Simulation summary

| Formula | Symmetry | Functional | Remark | γ_surf [J/m^2] |
|---|---|---|---|---|
| TcHfY₆Si₈O₂₈(0 1 1) surface | P1 | r²SCAN | may be polar | 1.19 |